CsCl-type ScAl | RPBE | elastic stiffness c44: 84.84 GPa | Voigt-Reuss-Hill Poisson ratio ν_VRH: 0.270
rhombohedral Li2 Nb1 O6 P1 in R3 | SevenNet-l3i5 (machine-learned potential) | elastic stiffness c44: 16.51 GPa | Voigt-Reuss-Hill Poisson ratio ν_VRH: 0.304 | polycrystalline longitudinal sound velocity: 5.889 km s⁻¹ | polycrystalline transverse sound velocity: 3.128 km s⁻¹ | Debye temperature from elastic constants: 483.1 K
rhombohedral Ge1 O6 Sn1 Zn2 in R3 | rigid-ion Morse (force field) | elastic stiffness c44: 47.23 GPa | Voigt-Reuss-Hill Poisson ratio ν_VRH: 0.310 | polycrystalline longitudinal sound velocity: 6.266 km s⁻¹ | polycrystalline transverse sound velocity: 3.288 km s⁻¹ | Debye temperature from elastic constants: 500.8 K
CoNi2TeO6 in R3 | PET-OMat-S (machine-learned potential) | elastic stiffness c44: 61.92 GPa